## hexagonal Y$_3$CoAlS$_7$ [No. 173], (10$\bar{1}$0) face, top layer half a plane of Co, then S, S, S, Y, Y, S, AlS, Y, S, S, S, S, Y, AlS, S, Y, Y, S, S, S and 2 Co, from the bulk band edges
r²SCAN results
conduction band minimum below the vacuum level: 5.15 eV